{"compound": "ZrO2", "space_group": "Pca21", "system": "neutral O interstitial, 24-atom cell, Zr-rich", "method": "DFT (LDA)", "remark": "doubtful: it includes the strain energy of another functional's geometry", "E_f [eV]": 6.7}
{"compound": "ordered Ge0.75Si0.25", "space_group": "Cm", "method": "GFN1-xTB (tight binding)", "atomic volume [Å3/atom]": 24}
{"compound": "Zn6S2Se3Te", "space_group": "Pm", "system": "neutral Se interstitial, 24-atom cell", "method": "DFT (r2SCAN)", "displacement d_max of the most displaced host atom [Å]": 1.135}
{"compound": "YNi2Si2 (yttrium nickel silicide)", "space_group": "I4/mmm", "system": "(1 0 0) face, 4.0 Å thick", "method": "DFT (r2SCAN)", "density of states within about 0.2 eV of the Fermi energy [states/eV per atom]": 0.727}
{"compound": "ordered GeSe0.5Te0.5", "space_group": "P21/m", "system": "two-dimensional structure, layer count 1", "method": "DFT (PBEsol)", "ionization potential [eV]": 4.5}
{"compound": "InAlN2", "space_group": "R3m", "system": "(11-20) surface, 6.6 Å film", "method": "PET-MAD-S 1.6 (machine-learned potential)", "surface energy γ [J m⁻²]": 1.6}
{"compound": "L21 SnRh2Mn", "method": "DFT (LDA)", "magnetic moment [μB/atom]": 1.1, "measured": "saturation moment per atom 0.775 μB (L21, spontaneous magnetisation at 4.2 or 5 K)"}
{"compound": "NiCoGeSi (0 1 0)", "space_group": "P21/m", "system": "6.5 Å thick", "method": "RPBE", "calculated bandgap [eV]": 0.0}
{"compound": "CaPd2As2 (calcium palladium arsenide)", "space_group": "I4/mmm", "system": "(1 0 0) face, 4.3 Å thick", "method": "DFT (r2SCAN)", "surface energy γ [J m⁻²]": 0.8}
{"compound": "ordered Sb2Te0.75Se0.5S1.75", "space_group": "Pm", "method": "r²SCAN+rVV10", "remark": "doubtful: it includes the strain energy of another functional's geometry", "formation energy per atom [eV atom⁻¹]": -0.3}
{"compound": "InAuCuSb", "space_group": "P3m1", "system": "(11-20) surface, 8.6 Å film", "method": "PET-OMat-S (machine-learned potential)", "surface energy γ [J m⁻²]": 0.6}
{"compound": "Cr2Nb2CN", "space_group": "P4mm", "method": "DFT (PBEsol)", "formation energy per atom [eV atom⁻¹]": -0.7}
{"compound": "sellaite (MgF2)", "system": "(1 1 0) face, 13.1 Å thick", "method": "HSE06@PBE", "ionization potential [eV]": 10.8}
{"compound": "AlSb (aluminum antimonide)", "space_group": "I-4m2", "system": "(1 0 0) face, 5.5 Å thick", "method": "DFT (LDA)", "remark": "doubtful: it includes the strain energy of another functional's geometry", "surface energy γ [J m⁻²]": 0.4}
{"compound": "CaCdF4 (calcium cadmium fluoride)", "space_group": "R-3m", "system": "(11-20) face, 3.8 Å thick", "method": "PBE+D4", "conduction band minimum below the vacuum level [eV]": 3.3}
{"compound": "3R-NbS2", "method": "DFT (LDA)", "density of states within about 0.2 eV of the Fermi energy [states/eV per atom]": 0.857, "average electron speed at the Fermi level [10⁵ m/s]": 2.553}
{"compound": "NbHfCN", "space_group": "R3m", "system": "tantalum at the niobium position, 1 of 7 replaced", "method": "DFT (PBEsol)", "a-axis length [Å]": 3.162, "unit-cell edge length c [Å]": 15.59, "mean distance between the dopant and its 6 nearest neighbours [Å]": 2.212, "change in cell volume per atom [%]": -0.011}
{"compound": "Cd2SbPO6", "system": "two-dimensional structure", "method": "DFT (PBEsol)", "remark": "doubtful", "ionization potential [eV]": 6.4}
{"compound": "TiNbC2 (titanium niobium carbide)", "space_group": "R-3m", "system": "neutral titanium on the niobium site, 28-atom simulation cell, with respect to the elemental phases", "method": "DFT (r2SCAN)", "E_f [eV]": -0.7}
{"compound": "ZrSnS4", "space_group": "P2/m", "method": "PET-OMat-S+D3(BJ) (machine-learned potential)", "Hill shear modulus [GPa]": 22.75, "Young's modulus E in the Hill approximation [GPa]": 57.33, "Voigt-Reuss-Hill Poisson ratio ν_VRH": 0.260}
{"compound": "ordered Hf0.5Ti0.5NBr0.75Cl0.25", "space_group": "Pm", "method": "DFT (LDA)", "calculated bandgap [eV]": 1.0}
{"compound": "SnGe3Si8", "space_group": "P3m1", "system": "neutral vacant germanium site (site 2 of 3), 36-atom simulation cell, with respect to the elemental phases", "method": "PW91", "remark": "doubtful: it includes the strain energy of another functional's geometry", "E_f [eV]": 3.2}
{"compound": "half-Heusler SnAuLu (1 1 0)", "system": "11.8 Å thick", "method": "vdW-DF-C09", "remark": "doubtful: it includes the strain energy of another functional's geometry", "surface energy γ [J m⁻²]": 1.6}
{"compound": "VMn2SbTe5", "space_group": "P3m1", "system": "two-dimensional structure, layer count 1", "method": "PBE+D3(BJ)", "cleaving energy [J m⁻²]": 0.7}